Simulation summary

When Fe₂Mo₃O₁₂ [P1̄, no. 2] is calculated with r2SCAN+U, the distance between the nearest molybdenum and oxygen atoms is 1.67 angstrom and the distance between the nearest iron and oxygen atoms is 1.93 angstrom.

When Cr₂CuS₄ [Fd3̄m, no. 227] is calculated with DFT-r2SCAN, the logarithmic volume derivative of the magnetic moment is 0.61 and the modulus of hydrostatic compression is 97.5 GPa.

When Mg₂SnSr [P4/nmm, no. 129] is calculated with DFT-r2SCAN, the ρλ figure of merit along the worst transport axis is 508 ×10⁻¹⁶ Ω m².

We ran r2SCAN shifted to the HSE06 gap on Cd₂K₂O₆Po [C2/m, no. 12] and found that its calculated absorption edge offset above E_g is 0.63 eV, its energy at which direct absorption first reaches 10 per micrometre is 3.76 eV, its absorption coefficient at 589 nm from direct transitions is 0.00 per μm and its ideal PCE at 0.5 μm absorber thickness (direct transitions only) is 4.5 %.

When RbRh5S8 [C2/m] is calculated with DFT-r2SCAN, the slope of E_g versus pressure is -43.1 meV/GPa, the calculated change in band gap per unit volumetric strain is 3.06 eV, the calculated a_V (lowest direct gap) is 0.87 eV and the modulus of hydrostatic compression is 71.1 GPa.

We ran DFT-r2SCAN on Hf₂MgZr₆ [P6̄m2, no. 187] and found that its n(Hf 5d) per atom summed over filled states is 3.0, its centroid of the occupied Hf 5d PDOS (E_F = 0) is -1.69 eV, its n(Zr 4d) per atom summed over filled states is 3.1 and its centroid of the occupied Zr 4d PDOS (E_F = 0) is -1.50 eV.

When AlFO₆P₂ [C2/c, no. 15] is calculated with DFT-HSE06, the calculated bandgap is 7.8 eV.

When CaCrO₇P₂ [P1̄, no. 2] is calculated with r2SCAN+U, the unsigned quadrupole coupling constant (QCC) of Cr is 15.2 MHz and the highest zero-field quadrupole resonance frequency of the Cr nuclei is 7.61 MHz.